PBEsol ΔSCF on r²SCAN+rVV10 geometries predicts that a surface Ga atom (bonded to 3 F and 3 O; 1.5 Å below the adsorbate-free surface's top heavy atom) beside reacted HfCl4 (split into Cl3Hf (on F and Ga) and Cl (on Ga)) on fluorinated β-Ga2O3(010), with 2.9 terminal F and 8.7 bridging F per nm² (coverage 0.73 per nm²) (remark: its lab check passed, but had no case like this; the surface is metastable, as it has a lower form; other products may be lower) has a core-level Ga 2p3/2 binding-energy shift (relative to the substrate's own line) of -0.22 eV.